DFT results

Compound, Method, Electrons' conductivity mass [mₑ]
cubic Hf3N4, "a thermal average over PBEsol's bands (fitted to HSE06's, with spin-orbit coupling)", 0.42